DFT results

gaseous ZnEt(OtBu), name: (tert-butoxo)(ethyl)zinc / ωB97X-D3(BJ) / Zn–C distance (center to ligand) 1.936 Å / distance between the zinc and oxygen atoms 1.782 Å / θ_C-Zn-O 177 deg